DD-RSH-CAM run on GeSb4S7 [#11], P incorporated on the S sublattice (PS) (site 6 of 7), substitution level 1/28 (remark: doubtful: a hybrid seldom loses a moment, so this one has probably kept a false state from its start) finished: calculated largest spacing between adjacent energy levels near the Fermi level = 0.969 eV, calculated energy of the lowest unoccupied state relative to the highest occupied state = 0.000 eV, cell spin magnetic moment = 0.000 Bohr magnetons, largest local magnetic moment (spin contribution) = 0.000 Bohr magnetons